Y2LuCrO (P4/mmm), at 15 GPa | TASK | DOS near E_F (about ±0.2 eV) 0.637 states/eV per atom | near-E_F spin polarization -7.68 % | largest on-site spin moment 4.062 μ_B
SrZrAu2Zn2 (P-3m1) | GAM | DOS near E_F (about ±0.2 eV) 0.645 states/eV per atom
Zr3W (Immm), on the lattice of Ta3W | HSEsol+SOC | DOS near E_F (about ±0.2 eV) 0.907 states/eV per atom | Fermi velocity averaged over the Fermi surface 4.627 10⁵ m/s
ScTaP2 (P4/mmm) | DFT-HSE06 | DOS near E_F (about ±0.2 eV) 0.405 states/eV per atom | Fermi velocity averaged over the Fermi surface 8.218 10⁵ m/s | arithmetic mean of the Voigt and Reuss shear moduli 84.06 GPa | Young's modulus (Voigt–Reuss–Hill average) 212.9 GPa | elastic tensor component C11 250.7 GPa | elastic tensor component C12 146.7 GPa